Calculated properties

rhombohedral V$_{2}$O$_{3}$ (+3.38% shear strain between [0001] and [11-20]) was studied in optB88-vdW, where its net magnetic moment μ equals 0.8 μ_B/atom.